Computed values

Q: What does r2SCAN + harmonic transition-state theory give for a regular Si-N bond near the interface of nitrided SiO2 on Si(001) (1.5 Å into the amorphous SiO2 from interface 1, total charge 0, reaction: Si-N + H2O → Si-OH + H-N) (remark: one path at one site in one model; only H's modes are counted, with one too many at the saddle; no tunnelling; not checked against measurements)?
A: The kinetic isotope effect on the forward rate, hydrogen over deuterium (at 125 °C) is 1.8, the kinetic isotope effect on the forward rate, hydrogen over deuterium (at 400 °C) is 1.4, the kinetic isotope effect on the reverse rate, hydrogen over deuterium (at 125 °C) is 1.5 and the kinetic isotope effect on the reverse rate, hydrogen over deuterium (at 400 °C) is 1.2.

Q: What does r2SCAN + harmonic transition-state theory give for near-interface oxygen vacancy in a-SiO2/a-InGaZnO4, structural model 2 (0.5 Å into the amorphous SiO2 from interface 2, total charge +2, reaction: H in the O vacancy + H on a nearby anion → the vacancy + H2) (remark: one path at one site in one model; the reactants have a lower arrangement; only H's modes are counted; no tunnelling; not checked against measurements)?
A: The kinetic isotope effect on the forward rate, hydrogen over deuterium (at 125 °C) is 2.9 and the kinetic isotope effect on the forward rate, hydrogen over deuterium (at 400 °C) is 2.0.